First-principles data

C4LuMoScV (No. 187) | DFT (PBEsol) | average volume per atom 11.0 Å³ per atom